| Crystal | Symmetry | Theory | Remark | Energy relative to the composition-weighted average of GeSbF5 and GeAsF5 in their P1 forms [meV atom⁻¹] |
|---|---|---|---|---|
| triclinic Ge2SbAsF10 | P1 | rev-vdW-DF2 | doubtful: the cell and its end members may not have kept one structure | 3.716 |